DFT results

NbGaF6 (#149), V_F⁰, 24-atom cell
functional: DFT-r2SCAN
net spin moment of the cell: 0.999 μB
largest spin moment on one atom: 0.804 μB

BaZrO3 (#74), Bi_Zr, 1 in 8
functional: MACE-MPA-0 (machine-learned potential)
substitution energy: 7.34 eV

Sr2Pt4NiGa3 (P-4m2), neutral Ni interstitial, 30-atom cell
functional: DFT-PBEsol
largest shift of a host atom: 0.604 Å

LiO2Cl (#138), 2D sheet, 3 layers
functional: GW (G₀W₀@PBEsol)
remark: doubtful
theoretical band gap: 6.32 eV

rock-salt GaTe (Fm-3m), (110) surface, 6.1 Å film
functional: MACE-MPA-0 (machine-learned potential)
surface energy: 0.35 J/m²

Co4Pt3Pd2Ni (#123), (1 1 0)-oriented surface, 5.6 Å film
functional: EAM (force field)
surface energy: 2.23 J/m²

Cd2SnGeAs4 (#82)
functional: DFT-PBEsol
theoretical gap between filled and empty levels: 0.000 eV

Pt6In8Si (#148)
functional: DFT-r2SCAN
density of states within about 0.4 eV of the Fermi level: 0.234 states/eV per atom
shear modulus (Hill average): 46.89 GPa
Young's modulus (Hill average): 125.5 GPa
elastic constant C11: 181.7 GPa
elastic constant C12: 107.8 GPa
elastic constant C13: 97.08 GPa